Computed values

Q: What does r2SCAN meta-GGA give for LaAlN2 (lanthanum aluminum nitride) (I-42d)?
A: The magnetic moment per atom is 0.0 Bohr magnetons per atom.

Q: What does r2SCAN meta-GGA give for the (112) facet of Ca2AlNbO6 (calcium aluminum niobium oxide) (P2_1/c)?
A: The specific surface energy is 1.5 J m-2.

Task: estimate the r2SCAN+U result for TiSi5O12 (P2).
Answer: volume 13 A^3/atom

Task: estimate the r2SCAN meta-GGA result for CaTaSbO6 (Pna2_1).
Answer: formation energy from the elements -2.7 eV per atom

Q: What does r2SCAN+rVV10 give for Bi4In2S9 (bismuth indium sulfide) (P-3c1)?
A: The magnetic moment per atom is 0.0 Bohr magnetons per atom.

Task: estimate the r2SCAN+rVV10 result for ilmenite TiSnO3.
Answer: magnetic moment per atom 0.0 Bohr magnetons per atom

Task: estimate the revTPSS result for CrCo2 intermetallic (P6_3/mmc).
Answer: calculated density 9.08 g/cm^3 and N(E_F) 0.86 per eV per atom

Q: What does r2SCAN+rVV10 give for In17N12 (indium nitride) (R3m)?
A: The calculated density is 6.94 g/cm^3, the formation energy with respect to competing phases is 25 meV atom⁻¹, the cohesive energy (E_coh) is 3.64 eV per atom and the N(E_F) is 0.09 per eV per atom.